Calculated properties

With diffusion Monte Carlo on cohesion (with LDA's fixed nodes, against r2SCAN+rVV10), we obtain for α-Zr2N2S a change in cohesive energy on going from DFT to diffusion QMC of -0.04 eV atom⁻¹.
With r2SCAN, we obtain for C15 ScNi2 a density of 6.71 g/cc, an energy of cohesion of 4.93 eV atom⁻¹ and a total DOS at the Fermi energy of 0.625 per eV per atom.